Crystal & Space group & System & Theory & Remark & Defect formation enthalpy ΔH$_{f}$ [eV] \\
\hline
TaTi & P4/mmm, No. 123 & point defect Ti$_\text{Ta}^{×}$ (8-fold site), 32-atom simulation cell, Ti-rich chemical potentials & r2SCAN & - & 0.2 \\
Ag$_{4}$LaCa$_{2}$Ba & R$\bar{3}$m, No. 166 & point defect Ca$_\text{La}^{×}$, 32-atom cell, μ$_{i}$ = μ$_{i}$(pure element) & PBEsol & - & 0.1 \\
CuPt$_{3}$La$_{4}$ & Pmm2, No. 25 & point defect Cu$_\text{i}^{×}$, 32-atom cell, μ$_{i}$ = μ$_{i}$(pure element) & PBEsol & - & 0.8 \\
Rh$_{12}$Zr$_{3}$Sc & P4/mmm, No. 123 & point defect V$_\text{Rh}^{×}$ (site 1 of 5), 32-atom cell, μ$_{i}$ = μ$_{i}$(pure element) & r2SCAN+D3(BJ) & - & 2.4 \\
VMnCsCl$_{6}$ & P312, No. 149 & point defect H$_\text{i}^{×}$, 27-atom cell, μ$_{i}$ = μ$_{i}$(pure element) & r2SCAN & doubtful: the reference from which the result counts may be unsound & 0.3 \\
SnY$_{5}$Te$_{4}$ & I4/m, No. 87 & point defect H$_\text{i}^{×}$, 30-atom cell, μ$_{i}$ = μ$_{i}$(pure element) & PET-OMat-S (machine-learned potential) & - & 0.2 \\
In$_{8}$NiMg$_{2}$ & P4/mmm, No. 123 & point defect V$_\text{Mg}^{×}$, 33-atom cell, μ$_{i}$ = μ$_{i}$(pure element) & HSE06 & doubtful: it includes the strain energy of another functional's geometry & 0.3 \\
SnLa$_{4}$SbSe$_{2}$ & P2/m, No. 10 & point defect V$_\text{La}^{×}$ (next to 1 Sb, 3 Se and 2 Sn), 32-atom cell, μ$_{i}$ = μ$_{i}$(pure element) & MACE-MPA-0 (machine-learned potential) & - & 3.3 \\